Computed values

Within rev-vdW-DF2//r²SCAN+rVV10, the etch step (*O)SiF3 + HCl(g) + H2O(g) → *OH + H2O(g) + SiClF3(g) (HCl breaking the last Si-O back bond, with H2O as the proton's relay; once the site has reacted with 1 HF) on α-quartz SiO2(0001) with a silanol number of 9.7 OH/nm² (all geminal) (1.44 nm² surface cell) (remark: r2SCAN+rVV10 missed its lab check on barriers; a proton is already shared or passed in the adsorbed state) is found to have an energy barrier from the adsorbed reactants to the transition state of 1.27 eV.

The reaction Ge2H6(g) + H* → GeH3* + GeH4(g) (exchange with a surface group; the molecule's Ge atom gives one of its own H atoms to the leaving group, and takes the surface's) at a surface Si atom on H-terminated Si(001)-(2×1) under +1.5% in-plane strain (2.44 nm² surface cell) was studied in RPBE//r²SCAN+rVV10 (remark: not checked against measurements), where its activation barrier from the adsorbed state equals 1.23 eV, its apparent barrier referenced to separated reactants equals 1.59 eV, its backward barrier from the adsorbed products equals 1.39 eV and its energetic span of the reaction path, desorption included (largest rise from any state to a later one) equals 1.59 eV.